{"formula": "EuAlF6", "sg": "Fm-3m", "xc": "r2SCAN shifted to the HSE06 gap", "long-wavelength index of refraction": 1.34, "high-frequency dielectric constant": 1.80, "optical constant n at 589 nm": 1.35, "Abbe number": 120, "absorption threshold for vertical transitions at α = 1 μm⁻¹ [eV]": 5.27, "calculated optical absorption onset relative to Eg [eV]": 0.08}